Simulation summary

[r²SCAN] Ni5Rh2Ir (space group I4/mmm): site moments (Rh) = 0.79 μB, site moments (Ir) = 0.64 μB
[r²SCAN] Rb2Pb2Ge2O7 (space group P-3m1): mean Bader charge (Rb) = 0.87 e, mean Bader charge (Pb) = 1.25 e, mean Bader charge (Ge) = 2.46 e, mean Bader charge (O) = -1.31 e
[r²SCAN] V12Sn3As (space group Pmmm), Mössbauer hyperfine parameters of 119Sn: mean isomer shift against CaSnO3 or SnO2 = 1.43 mm/s
[r²SCAN] ZnHfF6 (space group R-3): energy above hull = 10 meV/atom, cohesive energy = 5.15 eV/atom, density = 5.13 g/cm³, formation energy with spin-orbit coupling = -3.507 eV/atom
[r²SCAN] BaAg2Al5 (space group Immm): volume = 20.7 Å³ per atom
[r2SCAN+U] Ga2V2O7 (space group C2/c): mean electron effective mass = 5.10 electron masses
[r²SCAN] Ca2MgAu4Al3 (space group P-4m2) (remark: metallic, and in good metals electrons carry most of the heat): bulk over shear modulus = 4.54, longitudinal sound speed = 3.64 km/s, transverse sound speed = 1.50 km/s, mean sound speed = 1.70 km/s, Debye temperature = 184 K, minimum lattice thermal conductivity = 0.49 W/(m K)
[r²SCAN] BaCuScSeS2 (space group Cmcm): electron density of states mass = 0.95 m_e, effective density of conduction states at 300 K = 2.3e+19 per cm³, distance to the next conduction band = 0.26 eV, hole mass = 0.75 m_e, hole density of states mass = 0.94 m_e, effective density of valence states at 300 K = 2.3e+19 per cm³
[r²SCAN] Y7Pd2Te2 (space group Imm2): electrons per atom (filled shells, Te 5p) = 4.5, band centre from the Fermi level (filled shells, Te 5p) = -4.17 eV
[r2SCAN+rVV10] RbNa2AcBr6 (space group R3): volume = 34.8 Å³ per atom
[r²SCAN] FeNi14Ir (space group Amm2): sizes of spin moments (with spin-orbit coupling, Fe) = 3.12 μB, sizes of spin moments (with spin-orbit coupling, Ir) = 0.63 μB, net spin moment (with spin-orbit coupling) = 14.14 μB per formula unit
[r²SCAN] SrCoRuAs2 (space group I-4m2): electrons per atom (filled shells, As 4p) = 3.8, band centre from the Fermi level (filled shells, As 4p) = -4.26 eV
[r2SCAN+U] La2CuFeO6 (space group P21/c): net magnetic moment = 0.30 μB per atom
[r2SCAN+U] NiPdPt2O6 (space group Cmmm): electron mass (along c) = 1.5 m_e, electron mass (along b) = 1.7 m_e, electron mass (along a) = 3.0 m_e
[r2SCAN+rVV10] Cs2Ag2UTe4 (space group C2/m): site moments (U) = 2.19 μB
[r²SCAN] NiPdAu (space group P4/nmm): absorption of a small sphere in water (400 to 700 nm) = 18 μm²/μm³, absorption of a small sphere in water (700 to 1350 nm) = 3.6 μm²/μm³